Calculated properties

MgCdGe2As4 (I-4) (under 1 GPa) was studied in SCAN, where its theoretical bandgap equals 0.69 eV. Within optPBE-vdW, BaAuSi (Pmma) (on the lattice of SrAuSi) is found to have a theoretical bandgap of 0.00 eV. Within hybrid DFT (HSE06), Mg2Cd4TeSSe4 (C2/m) is found to have a theoretical bandgap of 0.33 eV. Within optB88-vdW, Ba3SrAu2O4I2 (Cm) is found to have a theoretical bandgap of 2.45 eV. YGaO2Se (P4mm) was studied in DFT (r2SCAN), where its theoretical bandgap equals 1.57 eV. Within HSE12s, Ag5Pt (Pmmm) is found to have a theoretical bandgap of 0.00 eV. ScZr4Cu (P4/mmm) was studied in hybrid DFT (HSE06), where its theoretical bandgap equals 0.00 eV. Within HISS, CaHf2Ir2 (I4/mmm) is found to have a theoretical bandgap of 0.00 eV. Within DFT (LDA), Mg3AuCu2 (P-3m1) is found to have a theoretical bandgap of 0.00 eV. Within MN15-L, HfW2Si2C5 (R3m) is found to have a theoretical bandgap of 0.00 eV. LiAgGa2S4 (I-42m) (-1.2% isotropic strain within the (001) plane) was studied in hybrid DFT (HSE06), where its theoretical bandgap equals 2.64 eV. Within GW (G0W0 from HSE06), B3P2Sb (P3m1) is found to have a theoretical bandgap of 0.76 eV. K2Li2SSe (P4mm) was studied in HISS, where its theoretical bandgap equals 4.26 eV. Within optB88-vdW, Al2Te5 (Cc) (using the In2Te5 cell parameters) (remark: doubtful) is found to have a theoretical bandgap of 0.95 eV. Within BLYP, ScRu2RhB2 (Cmmm) is found to have a theoretical bandgap of 0.00 eV. ordered Sc0.75Al0.25N (Pm-3m) (under 2 GPa) was studied in LC-ωPBE, where its theoretical bandgap equals 6.31 eV.